Calculations on V4GaAsN2 (P-6m2) with r2SCAN meta-GGA yield a 400–700 nm absorption cross section per volume of a sphere in water in the small-particle limit of 14 μm²/μm³ and a 700–1350 nm absorption cross section per volume of a sphere in water in the small-particle limit of 4.6 μm²/μm³.
With HSE06 hybrid DFT, we obtain for Nd2(CN2)S2 (C2/m) (remark: 4f levels left out) a calculated E_gap of 3.76 eV.
With r2SCAN meta-GGA, we obtain for Ba2CaPt4Sn3 (P-4m2) a 400–700 nm absorption cross section per volume of a sphere in water in the small-particle limit of 24 μm²/μm³ and a 700–1350 nm absorption cross section per volume of a sphere in water in the small-particle limit of 7.5 μm²/μm³.
With r2SCAN shifted to the HSE06 gap, we obtain for LaMnN3 (P-1) a calculated energy difference ΔE (absorption onset minus band gap) of 0.07 eV, an energy at which direct absorption first reaches 10 per micrometre of 1.94 eV, an optical absorption coefficient for vertical transitions at a wavelength of 589 nm of 11 per μm and a maximum theoretical PV efficiency for a 0.5-micrometer-thick absorber (direct absorption only) of 28.6 %.